DFT results

crystal	system	theory	remark	result
amorphous SiO2 with 4.1 OH per 100 Å² of surface	reaction O-H* + RuCpEt(CO)2 → O-RuEt(CO)2* + CpH (RuCpEt(CO)2 = dicarbonyl(cyclopentadienyl)(ethyl)ruthenium) at a full inhibitor layer of bis(dimethylamino)dimethylsilane (bound by SiMe2(NMe2)2 + H* → SiC4H12N* + C2H7N; 2.1 per nm²), at a gas pressure of 10 Pa, in a 1.45 nm² simulation cell	transition-state theory on ωB97M-V//r2SCAN+rVV10	not checked against measurements; an unconfirmed saddle; one patch of a glass that a learned potential made; the slab has a lower form; with estimated vibrations	Arrhenius activation energy of the reaction from the adsorbed state (250 °C) 2.34 eV; log10 of the rate constant of the reaction from the adsorbed state in s⁻¹ (250 °C) -10.6; log10 of the reverse rate constant in s⁻¹ (250 °C) 10.6; log10 of the reaction probability per collision (250 °C) -21.5
bare TiN(100) slab	reaction Ru(EtCp)2 → C14H17Ru* + H* (by C-H scission, on the surface's metal atoms; Ru(EtCp)2 = bis(ethylcyclopentadienyl)ruthenium) at a full inhibitor layer of octylphosphonic acid (bound by OctPO3H2 → PC8H18O3* + ½ H2; 5.0 per nm²), less one molecule per cell,, at a gas pressure of 10 Pa, in a 1.78 nm² simulation cell	transition-state theory on rev-vdW-DF2//r2SCAN+rVV10	not checked against measurements; a lower path may exist; from a constrained structure, not a true saddle; its electronic state is in doubt; with estimated vibrations	Arrhenius activation energy of the reaction from the adsorbed state (250 °C) 3.56 eV; log10 of the rate constant of the reaction from the adsorbed state in s⁻¹ (250 °C) -20.8
bare Ru(0001)	reaction CH3S* + H2O → MeSH + OH* at a full inhibitor layer of methanethiol (bound by MeSH → CH3S* + ½ H2; 6.3 per nm²), 1.57 nm² cell, gas at 10 Pa	transition-state theory on rev-vdW-DF2//r2SCAN+rVV10	r2SCAN+rVV10 missed its lab check on layers' densities and losses; a higher saddle may lie on the way	Arrhenius activation energy of the reaction from the adsorbed state (250 °C) 1.03 eV; log10 of the rate constant of the reaction from the adsorbed state in s⁻¹ (250 °C) 1.8; log10 of the reverse rate constant in s⁻¹ (250 °C) 12.7; log10 of the reaction probability per collision (250 °C) -14.3
clean Cu(100) surface	reaction Ru(tmm)(CO)3 → Ru(tmm)(CO)2* + CO* (Ru(tmm)(CO)3 = tricarbonyl(trimethylenemethane)ruthenium) at a full inhibitor layer of (dimethylamino)trimethylsilane (bound by SiMe3(NMe2) → SiC5H14N* + ½ H2; 2.0 per nm²), less one molecule per cell,, at a gas pressure of 10 Pa, in a 1.01 nm² simulation cell	transition-state theory on r2SCAN+rVV10	not checked against measurements; with estimated vibrations	Arrhenius activation energy of the reaction from the adsorbed state (250 °C) 0.35 eV; log10 of the prefactor of the reaction from the adsorbed state in s⁻¹ (250 °C) 13.1; log10 of the rate constant of the reaction from the adsorbed state in s⁻¹ (250 °C) 9.7; log10 of the reverse rate constant in s⁻¹ (250 °C) 5.4; log10 of the forward rate per site in s⁻¹, ignoring the reverse reaction (250 °C) 4.2
amorphous Al2O3 with 7.2 OH per nm²	reaction O-H* + MoO2(acac)2 → O-MoO2(acac)* + Hacac (MoO2(acac)2 = bis(acetylacetonato)dioxomolybdenum) at a full inhibitor layer of acetylacetone (enol) (bound by Hacac + OH* → C5H7O2* + H2O; 3.6 per nm²), 1.11 nm² cell, gas at 10 Pa	transition-state theory on rev-vdW-DF2//r2SCAN+rVV10	not checked against measurements; crowded by its periodic images; one patch of a glass that a learned potential made; the slab has a lower form; with estimated vibrations	Arrhenius activation energy of the reaction from the adsorbed state (250 °C) 2.55 eV; log10 of the rate constant of the reaction from the adsorbed state in s⁻¹ (250 °C) -14.4
amorphous HfO2 with 6.7 OH per 100 Å² of surface	reaction O-H* + CoCp2 → O-Co(C5H5)* + CpH (CoCp2 = bis(cyclopentadienyl)cobalt), at a gas pressure of 10 Pa, in a 1.19 nm² simulation cell	transition-state theory on r2SCAN+rVV10	this method missed its lab check on sticking probabilities; a spin crossing wasn't calculated; one patch of a glass that a learned potential made	Arrhenius activation energy of the reaction from the adsorbed state (250 °C) 1.35 eV; log10 of the prefactor of the reaction from the adsorbed state in s⁻¹ (250 °C) 12.3; log10 of the rate constant of the reaction from the adsorbed state in s⁻¹ (250 °C) -0.7; log10 of the reverse rate constant in s⁻¹ (250 °C) 6.6; log10 of the reaction probability per collision (250 °C) -8.7
bare W(110)	reaction Ru(acac)3 → Ru(acac)2* + acac* (Ru(acac)3 = tris(acetylacetonato)ruthenium), 1.48 nm² cell, gas at 10 Pa	transition-state theory on optB88-vdW//r2SCAN+rVV10	r2SCAN+rVV10 missed its lab check on sticking probabilities; a higher saddle may lie on the way; a lower path may exist; a structure isn't fully relaxed; crowded by its periodic images; the adsorbed molecule has a nearly broken bond	Arrhenius activation energy of the reaction from the adsorbed state (250 °C) 1.26 eV; log10 of the rate constant of the reaction from the adsorbed state in s⁻¹ (250 °C) 2.8; log10 of the forward rate per site in s⁻¹, ignoring the reverse reaction (250 °C) 2.8
hydroxylated (0001) surface of wurtzite ZnO with 5.6 bridging OH groups per nm²	reaction O-H* + HfCl4 → O-HfCl3* + HCl at a full inhibitor layer of (dimethylamino)trimethylsilane (bound by SiMe3(NMe2) + H* → SiC3H9* + C2H7N; 2.8 per nm²), less one molecule per cell,, at a gas pressure of 10 Pa, in a 1.44 nm² simulation cell	transition-state theory on ωB97M-V//r2SCAN+rVV10	not checked against measurements; from a constrained structure, not a true saddle; the polar slab has an unscreened field; the products lie above the transition state; with estimated vibrations	Arrhenius activation energy of the reaction from the adsorbed state (250 °C) 1.05 eV; log10 of the rate constant of the reaction from the adsorbed state in s⁻¹ (250 °C) 3.0; log10 of the reaction probability per collision (250 °C) 0.0